DFT results

Ra6Bi2O11 in P1 by r2SCAN meta-GGA → density 8.27 g/cm³, energy above competing phases -9 meV/atom, cohesive energy 4.49 eV/atom
SrCoPd in Pnma by r2SCAN meta-GGA → density 6.40 g/cm³, energy above competing phases 354 meV/atom, cohesive energy 3.59 eV/atom, states at Fermi level 0.39 per eV per atom
Fe2AlSn in P6/mmm by r2SCAN meta-GGA → density 6.46 g/cm³, energy above competing phases 145 meV/atom, cohesive energy 4.07 eV/atom, states at Fermi level 0.26 per eV per atom
CuTiO3 (copper titanate) in Cc by r2SCAN+U → density 5.16 g/cm³, energy above competing phases 89 meV/atom
YAu3O6 in C2/m by r2SCAN meta-GGA → density 9.57 g/cm³, energy above competing phases 56 meV/atom, cohesive energy 4.20 eV/atom
ZnZrN in P3m1 by r2SCAN meta-GGA → density 6.41 g/cm³, energy above competing phases 296 meV/atom, cohesive energy 4.99 eV/atom, states at Fermi level 0.36 per eV per atom
NiSc2O4 in R-3m by r2SCAN+U → density 4.77 g/cm³, energy above competing phases 156 meV/atom
CsMn2SbBr2 in P222 by r2SCAN meta-GGA → density 4.31 g/cm³, energy above competing phases 79 meV/atom, cohesive energy 3.08 eV/atom